Calculated properties

formula, case, theory, remark, ionization potential (IP) [eV]
GeGaSbTe4, sheet, DFT-PBE, doubtful, 5.03
GaS, sheet, DFT-PBE, -, 6.27
InAl2GaSe6, sheet, DFT-HSE06, doubtful, 6.30
AlI3, sheet, DFT-HSE06, -, 6.85
GeSb2STe3, sheet, DFT-PBEsol, doubtful, 4.44
hafnium nitride bromide (HfNBr), sheet, revPBE, -, 6.25
CdHgBr4, "sheet, +3.2% uniaxial strain in its plane, at right angles to a shortest lattice vector, other dimensions held", DFT-r2SCAN, -, 7.48
ordered GaSe0.5S0.5, sheet, PBE+D3, doubtful, 6.12